Computed values

Sb2SeTe2, Bi dopant on a Te site (BiTe) (3-fold site) in a sheet, sublattice concentration 1/14 by GGA-PBEsol -> substitution energy 0.76 eV
wolframite-type MnMoO4 in P2/c, Ga substituting for Mn, 1 in 4 by vdW-DF-C09 (remark: not the ground state; doubtful: it includes the strain energy of another functional's geometry) -> substitution energy -0.07 eV
2H-WSe2, P dopant on a Se site (PSe), sublattice concentration 1/16 by PBE+D3(BJ) -> substitution energy 1.14 eV
cristobalite-like BPO4, vanadium dopant on a P site, sublattice concentration 1/5 by r²SCAN -> substitution energy 0.26 eV
orthorhombic HfZrO4 in Pmmn, no. 59, Y dopant on a Zr site (YZr), sublattice concentration 1/8 by GGA-PBEsol -> substitution energy 2.39 eV
6H-SiC in P63mc, no. 186, Bi dopant on a Si site (BiSi) (site 1 of 3), sublattice concentration 1/24 by RPBE (remark: doubtful: it includes the strain energy of another functional's geometry) -> substitution energy 6.21 eV
trigonal PbSn2SSe2 in P3m1, no. 156, Sb dopant on a Pb site (SbPb), sublattice concentration 1/4 by r²SCAN -> substitution energy 1.57 eV
rhombohedral Co3PdSi4 in R3, no. 146, Ga dopant on a Co site (GaCo), sublattice concentration 1/12 by PET-OMat-S (machine-learned potential) -> substitution energy 3.39 eV